Simulation summary

formula; space group; case; functional; remark; result; measured
MgNi; Pm-3m; -; r²SCAN; -; V/N 13.7 Å³/atom; -
orthorhombic Y₂Ir; Pnma, no. 62; -; r²SCAN; -; V/N 24.5 Å³/atom; -
Zr6ON5; P63/mcm; -; r²SCAN; -; K0 240 GPa; -
monoclinic Ba₂Cu₂S₃ (310); C2/m, no. 12; -; r²SCAN; -; surface formation energy 0.33 J/m²; -
orthorhombic BaAl₂Ge₂; Pnma, no. 62; -; r2SCAN+rVV10; -; "mass per unit volume 4.69 g/cc; cohesive energy 4.07 eV atom⁻¹; DOS at EF 0.057 per eV per atom"; -
tetragonal CuGa₅Se₈; P-42m, no. 111; -; DD-r2SCANH with spin-orbit coupling; -; minimum direct energy gap less the fundamental gap with the dielectric-dependent hybrid DD-r²SCANH 0.04 eV; -
orthorhombic SnWO₄; -; -; r²SCAN; -; theoretical band gap 1.54 eV; band gap 1.7 eV (α, approximate)
cubic Nb₃Zn₃N; Fd-3m, no. 227; -; r2SCAN+rVV10; -; E_f -0.64 eV atom⁻¹; -
Zr7N8; Fm-3m; -; r²SCAN; -; E_f -1.87 eV atom⁻¹; -
Sc4O5; I4/m; -; r²SCAN; -; E_f -3.48 eV atom⁻¹; -
cubic ScN (100); -; -; HSE06, as a correction to r2SCAN; -; "HSE06 ionisation potential (IP) for the lowest-energy facet 4.10 eV; E_vac − EC (HSE06) 3.19 eV"; -
Zr4AlN2; Cmcm; interstitial Be; r²SCAN; -; "interstitial beryllium binding energy -2.65 eV; relaxation volume of one Be interstitial 9.0 Å3; change in total magnetic moment of the cell on adding one Be atom 0.00 μB"; -
rhombohedral Sn₂O₃; R-3, no. 148; -; r²SCAN; -; E_f -1.62 eV atom⁻¹; -
orthorhombic Sr₈V₆O₁₉; Pmmm, no. 47; -; r²SCAN; -; K0 156 GPa; -
cubic CdO2; Pa-3; -; r²SCAN; -; net magnetization 0.00 μB/atom; -
orthorhombic Ti₂VIn; Cmcm, no. 63; -; r²SCAN; the magnetic order is undecided; net magnetization 0.00 μB/atom; -